Simulation summary

NbMnP (space group Pnma), (010) surface, 5.4 Å film
functional: r²SCAN
electronic DOS in a window of about ±0.2 eV centered on the Fermi energy: 0.718 states/eV per atom
spin polarization P close to the Fermi level: -0.94 %
max. atomic spin moment m$_s$: 3.493 μB

V2CO2 (space group I-4m2), sheet, 3 layers
functional: PBE+D3(BJ)
average nearest-neighbor distance ⟨d$_{NN}$⟩: 1.817 Å
z$_{max}$ − z$_{min}$ of the atomic positions: 16.77 Å
average interlayer distance d: 6.290 Å

tetragonal yttrium oxytelluride (100) (space group I4/mmm), film 5.8 angstroms in thickness
functional: DFT-LDA
electron work function: 3.6 eV

orthorhombic W$_2$Mo (space group Cmmm)
functional: GGA-PBE
electronic DOS in a window of about ±0.2 eV centered on the Fermi energy: 0.526 states/eV per atom